Computed values

Compound, Symmetry, System, Functional, Remark, Fermi contact hyperfine constant of ⁷⁵As [MHz], "b(⁷⁵As) (anisotropic hf term, A∥ = a + 2b) [MHz]"
zinc-blende GaAs, -, "complex formed by a Ga vacancy and O at the As position (V(Ga)–O(As)), charge -1, spin 1/2, about Cs symmetry, nucleus: As with 4 Ga at 2.45 to 2.47 Å, 4.16 Å from the atom with the most spin, mean of 2 alike, the higher in isotropic coupling's size of 2 such", r²SCAN on HSE06 geometries, the isotropic part lacks core polarization; in a test radical the isotropic part was over 25% off the all-electron value, 13.0, 10.6
wurtzite AlN, P63mc, "As on Al's site, charge -3, spin 1/2, about C1 symmetry, nucleus: As with 1 N at 2.01 Å and 2 Al at 2.52 to 2.58 Å, part of the defect and with the most spin", PBEsol on HSE06 geometries, this charge is never the stable one; the isotropic part lacks core polarization; in a test radical the isotropic part was over 25% off the all-electron value, 140, 168
α-quartz SiO2, P3221, "As on Si's site next to interstitial O, charge 0, spin 1/2, about C1 symmetry, nucleus: As with 5 O at 1.71 to 1.78 Å, part of the defect, 1.72 Å from the atom with the most spin", PBEsol on HSE06 geometries, the isotropic part lacks core polarization; in a test radical the isotropic part was over 25% off the all-electron value, -140, -1.92
4H-SiC, -, "complex formed by a Si vacancy and As at the Si position (V(Si)–As(Si)), 4H polytype, charge -1, spin 1, on the quasi-cubic site of Si and the quasi-cubic site of Si, about C1 symmetry, nucleus: As with 4 C at 1.82 to 1.95 Å, part of the defect, 4.88 Å from the atom with the most spin", HSE06, the isotropic part lacks core polarization; in a test radical the isotropic part was over 25% off the all-electron value, -1.06, 0.29
beta-Ga2O3, C2/m, "As on O's site, charge +2, spin 1/2, on the O site with 3 Ga at a mean 1.91 Å, about C1 symmetry, nucleus: As with 1 O at 1.83 Å and 2 Ga at 2.31 to 2.48 Å, part of the defect and with the most spin", HSE06, this charge is never the stable one; the isotropic part lacks core polarization; in a test radical the isotropic part was over 25% off the all-electron value, 59.5, 240